At the BEEF-vdW level, Re_Zn in ilmenite ZnSnO₃ (1 in every 8 substituted) (remark: doubtful: differences from other cells or methods may come from unequal k-meshes, smearings or other settings) shows a largest spin moment on one atom of 2.308 μB.
According to HSE06, ordered Sn₀.₄Si₀.₂Ge₀.₄ (C2/m) has a density of states within about 0.2 eV of the Fermi level of 0.412 states/eV per atom.